First-principles data

- CrFeCoRu in Pmm2, 4 + 4 superlattice: r²SCAN (remark: doubtful) ΔE_f 0.12 eV/atom
- CaPd2GeSi in P4/nmm: r²SCAN ΔE_f -0.74 eV/atom